First-principles data

| Compound | Symmetry | System | Functional | Remark | Result |
|---|---|---|---|---|---|
| rhombohedral LaAlO3 | R-3c | Mg on Al's site, net spin 1 μB at charge 0 and 0 μB at charge -1 | HSE06 | from an extrapolated curve; such values missed their lab check | reorganization energy in charge state 0, from the optimized geometry of charge state -1 0.82 eV; Huang–Rhys factor in charge state 0, starting from the geometry of charge state -1 23 |
| gas-phase oxidative addition Ir(EtCp)(CO) + H2O → IrH(EtCp)(OH)(CO) | - | - | ωB97X-D3(BJ) | - | Hirshfeld charge on Ir in the product 0.19 e |
| acac loss from adsorbed Rh(acac)(CO)2, giving Rh(CO)2* and acac*, over Rh(111) at a precoverage of 3.8 CO per nm² | - | 1.57 nm² cell, acac: acetylacetonate | harmonic transition-state theory on optB88-vdW//rev-vdW-DF2 | the same calculation in rev-vdW-DF2 missed its lab check on clean surfaces' barriers; may be too fast, as any rise to the separated fragments isn't counted | log10 k_fwd (s⁻¹) at 200 °C 1.8; log10 k_fwd (s⁻¹) at 300 °C 3.7; log10 k_fwd (s⁻¹) at 400 °C 5.1; log10 of the probability of reaction per impinging gas molecule at 300 °C, provided the layer does not block it 0.0 |
| gas-phase dissociation Co(CO)2(NO)(PMe3) → Co(CO)2(NO) + PMe3 | - | - | PBE0-D3(BJ)//ωB97X-D3(BJ) | not checked against measurements | bond cleavage energy at 0 K 1.80 eV |
| monoclinic HfO2 | P2_1/c, no. 14 | interstitial W atom (W_i), μ_tot(q = +2) = 0 μB, μ_tot(q = +1) = 1 μB | HSE06 | - | configuration-coordinate difference ΔQ between the q = +2 and q = +1 equilibrium geometries 6.49 amu^½ Å; maximum atomic displacement between charge states +2 and +1 0.37 Å |
| wurtzite ZnO doped with 8.33% Ca on the cation sites | - | Zn44Ca4O48 SQS (one configuration), (0001) film strained biaxially by -1%, homogeneous +P to -P or reverse switching through the layered hexagonal structure | HSE06 on r2SCAN+rVV10 geometries | not checked against measurements | switching barrier Eb 299.2 meV per formula unit |
| short-circuited CoSi2(001)/Hf0.5Zr0.5O2(001)/CoSi2(001) capacitor with a ferroelectric Pca2_1 film and Si-terminated electrodes | - | 8 cation planes thick, ordered alloy, fluorite-type CoSi2 strained to fit the film, abrupt single-domain model, polarization counted from cubic fluorite, with 1/2 O added and 1/2 H added for each outermost cation at its top interface, polarized away from the top interface | PBEsol on r2SCAN+rVV10 geometries | the same calculation in HSE06 missed its lab check; the electrode is strained by up to 5.1%; an electrode reconstructed | electron Schottky barrier height with polarization pointing away from the interface 2.05 eV; electron barrier Φe at the interface with positive bound polarization charge 1.37 eV; hole SBH at the interface on the tail side of the polarization vector 1.96 eV; depth of the valence-band maximum below the electrode Fermi level (P toward the interface) 2.65 eV |
| a Si vacancy with added H near the interface of Si4O5N2 on Si(001) | - | 3.4 Å into the Si from interface 1 | HSE06 | one site in one model | total spin magnetic moment (q = -2) 1 μ_B; length of the shortest bond formed by the H atom, with Si, charge state -2 1.497 Å; IAO-based partial atomic charge on H at total charge -2 -0.07 e; maximum on-site spin moment from Hirshfeld partitioning, on Si, charge state -2 0.25 μ_B |